First-principles data

compound	symmetry	case	theory	remark	result
alpha-quartz GeO2	P3_121, trigonal	Vac_Ge-F_O, charge 0, spin 1/2, about C1 symmetry, nucleus: F with 1 Ge at 1.71 Å, part of the defect, 2.91 Å from the atom with the most spin	HSE06	in a test radical the isotropic part was over 25% off the all-electron value	isotropic ¹⁹F hyperfine coupling constant -0.95 MHz; ¹⁹F axial hyperfine parameter (A∥ − a_iso)/2 3.00 MHz
4H-CSi	-	Mg_Si-F_C, 4H polytype, charge 0, spin 1/2, on the hexagonal site of C and the quasi-cubic site of Si, about C1 symmetry, nucleus: F with 2 Si at 1.80 to 2.03 Å and 1 Mg at 2.06 Å, part of the defect, 2.62 Å from the atom with the most spin	r2SCAN on HSE06 geometries	this charge is never the stable one; in a test radical the isotropic part was over 25% off the all-electron value	isotropic ¹⁹F hyperfine coupling constant 1273 MHz; ¹⁹F axial hyperfine parameter (A∥ − a_iso)/2 65.0 MHz
monoclinic ZrO2	P21/c	Ge on Zr's site next to interstitial F, charge 0, spin 1/2, about C1 symmetry, nucleus: F with 3 Zr at 2.15 to 2.64 Å and 3 O at 2.40 to 2.46 Å, part of the defect, 2.4 Å from the atom with the most spin	PBEsol on HSE06 geometries	a lower, rearranged state exists; in a test radical the isotropic part was over 25% off the all-electron value	isotropic ¹⁹F hyperfine coupling constant -5.54 MHz; ¹⁹F axial hyperfine parameter (A∥ − a_iso)/2 -3.48 MHz
HfZrO4	Pc	C on O's site next to F on O's site, polar orthorhombic phase, Hf and Zr in alternate (001) planes, charge -2, spin 1/2, on the O site with 1 Hf and 2 Zr at a mean 2.11 Å and the O site with 2 Hf and 2 Zr at a mean 2.19 Å, about C1 symmetry, nucleus: F with 2 Zr at 2.14 to 2.37 Å and 1 Hf at 2.27 Å, part of the defect, 2.14 Å from the atom with the most spin	PBEsol on HSE06 geometries	in a test radical the isotropic part was over 25% off the all-electron value	isotropic ¹⁹F hyperfine coupling constant -3.19 MHz; ¹⁹F axial hyperfine parameter (A∥ − a_iso)/2 8.30 MHz
alpha-Al2O3	R-3c	F on O's site next to N on O's site, charge -1, spin 1/2, about C1 symmetry, nucleus: F with 3 Al at 1.75 to 2.10 Å, part of the defect, 2.41 Å from the atom with the most spin	HSE06	this charge is never the stable one; in a test radical the isotropic part was over 25% off the all-electron value	isotropic ¹⁹F hyperfine coupling constant 1853 MHz; ¹⁹F axial hyperfine parameter (A∥ − a_iso)/2 95.3 MHz
cubic O3Y2	Ia-3, cubic	F_O-Ca_Y, charge -1, spin 1/2, on the Y site with 6 O at a mean 2.28 Å, about C1 symmetry, nucleus: F with 1 Ca at 2.30 Å and 3 Y at 2.34 to 2.42 Å, part of the defect, 2.34 Å from the atom with the most spin	DD-PBE0 on HSE06 geometries	-	isotropic ¹⁹F hyperfine coupling constant 209 MHz; ¹⁹F axial hyperfine parameter (A∥ − a_iso)/2 30.9 MHz; spin density integrated over the atom's Voronoi cell 0.093 electrons
HfO4Si	I4_1/amd, tetragonal	H_i-F_O, charge -1, spin 1/2, about C1 symmetry, nucleus: F with 1 Si at 1.98 Å, 1 H at 2.03 Å and 2 Hf at 2.25 to 2.26 Å, part of the defect, 2.26 Å from the atom with the most spin	DD-PBE0 on HSE06 geometries	this charge is never the stable one	isotropic ¹⁹F hyperfine coupling constant 3.60 MHz; ¹⁹F axial hyperfine parameter (A∥ − a_iso)/2 18.2 MHz; spin density integrated over the atom's Voronoi cell 0.028 electrons
baddeleyite-type HfO2	-	Nb_Hf-F_O, charge +1, spin 1/2, on the O site with 3 Hf at a mean 2.08 Å, about C1 symmetry, nucleus: F with 2 Hf at 2.13 to 2.25 Å and 1 Nb at 2.22 Å, part of the defect, 2.22 Å from the atom with the most spin	PBEsol on HSE06 geometries	in a test radical the isotropic part was over 25% off the all-electron value	isotropic ¹⁹F hyperfine coupling constant -0.82 MHz; ¹⁹F axial hyperfine parameter (A∥ − a_iso)/2 24.2 MHz
wurtzite GaN	P63mc	Mn on Ga's site next to interstitial F, charge 0, spin 3/2, about Cs symmetry, nucleus: F with 1 Mn at 1.82 Å and 2 Ga at 2.04 Å, part of the defect, 1.82 Å from the atom with the most spin	HSE06	in a test radical the isotropic part was over 25% off the all-electron value	isotropic ¹⁹F hyperfine coupling constant 14.4 MHz; ¹⁹F axial hyperfine parameter (A∥ − a_iso)/2 -10.7 MHz
A-La2O3	-	Si_La-F_O, charge +1, spin 1/2, on the O site with 6 La at a mean 2.73 Å, about C1 symmetry, nucleus: F with 5 La at 2.55 to 2.89 Å, part of the defect, 2.73 Å from the atom with the most spin	r2SCAN on HSE06 geometries	this charge is never the stable one; the cell is far too small for this state; in a test radical the isotropic part was over 25% off the all-electron value	isotropic ¹⁹F hyperfine coupling constant 3.35 MHz; ¹⁹F axial hyperfine parameter (A∥ − a_iso)/2 -0.47 MHz
tetragonal O3SrTi	-	F_O-Al_Ti, charge +1, spin 1/2, on the O site with 4 Sr and 2 Ti at a mean 2.49 Å, about C1 symmetry, nucleus: F with 1 Al at 2.00 Å, 1 Ti at 2.20 Å and 2 Sr at 2.64 to 2.72 Å, part of the defect, 2.64 Å from the atom with the most spin	DD-PBE0 on HSE06 geometries	some of the distortion may be the host's own	isotropic ¹⁹F hyperfine coupling constant -15.5 MHz; ¹⁹F axial hyperfine parameter (A∥ − a_iso)/2 1.06 MHz; spin density integrated over the atom's Voronoi cell -0.003 electrons